Simulation summary

With DFT-r2SCAN, we obtain for a regular C-C bond with added H and OH near the interface of SiO2 on the polar faces of 4H-SiC (model 4) (1.1 Å deep in 4H-SiC, interface 1, Si-face (0001) 4H-SiC/SiO2) (remark: one site in one model; the defect moves or rebonds away from this site; a lower structure may be missing; a nearby site is lower; a lower state of another sort isn't counted; not checked against measurements) a binding energy (positive if bound) relative to a free H atom and a free OH radical (charge +2 before and after) of 5.01 eV.

With HISS, we obtain for an O vacancy with added H and OH near the interface of amorphous SiO2 on monolayer MoS2 (depth in a-SiO2 = 1.8 Å, relative to interface 1) (remark: one site in one model; a lower structure may be missing; not checked against measurements) a binding energy (positive if bound) relative to a free H atom and a free OH radical (charge 0 before and after) of 8.04 eV, a binding energy (positive if bound) relative to a free H atom and a free OH radical (Fermi level at mid-gap of monolayer MoS2) of 8.04 eV and a binding energy (positive if bound) relative to a free H atom and a free OH radical (Fermi level at the CBM of monolayer MoS2) of 8.04 eV.